Computed values

[MACE-MPA-0 (machine-learned potential)] L12 Fe3Ni: v_L (polycrystal) = 4.882 km/s, transverse sound velocity v_t of the polycrystalline aggregate = 2.391 km/s, elastic-constant Debye temperature T_D = 353.4 K
[AM05] SrLa in R-3m: v_L (polycrystal) = 2.833 km/s, transverse sound velocity v_t of the polycrystalline aggregate = 1.539 km/s, elastic-constant Debye temperature T_D = 147.0 K